rhombohedral YSc2Pd4Zn (space group R-3m), Zn-site In, on 1 of 4 sublattice sites by r²SCAN+rVV10 → average DOS within approximately ±0.4 eV of the Fermi level 0.585 states/eV per atom